* Be2HgZnSe4 (Cm), +1.8% shear strain between [100] and [010]: PBEsol (remark: doubtful) static k value 11.8
* CoPd5 (#189): HSE06 (remark: doubtful: the run may have ended in a false, metastable or unconverged electronic or spin state; without LO-TO splitting) highest-frequency Γ mode without LO–TO splitting 204 cm-1
* ZrSn2Se4Te2 (#156), under biaxial strain of -0.75% in the (0001) plane: HSE06+D3(BJ) density of states within about 0.2 eV of the Fermi energy 0.106 states/eV per atom, strain energy 1.053 meV atom⁻¹, mean in-plane stress (negative in compression) -0.774 GPa
* Mo2Ru3Ni (P3m1): LDA (remark: doubtful: it includes the strain energy of another functional's geometry) enthalpy of formation 0.10 eV/atom
* AlVO4 (#63): r2SCAN bulk modulus B 121 GPa
* Si5C (#156), pressure: 4 GPa: PBEsol density of states within about 0.2 eV of the Fermi energy 0.159 states/eV per atom
* MgLaPd2Al (#119): LDA density of states within about 0.2 eV of the Fermi energy 0.554 states/eV per atom
* V4Pt (#166): HSE06 enthalpy of formation -0.36 eV/atom
* YTiNb2Ge2 (#99): PET-MAD-S 1.6 (machine-learned potential) enthalpy of formation -0.59 eV/atom
* TaGe (P213): r2SCAN room-temperature resistivity 20.3 uOhm cm
* NiZnSi (Imma): PBEsol mean atomic volume 13.7 A^3/atom
* BaZn2O3 (#71): WC enthalpy of formation -2.11 eV/atom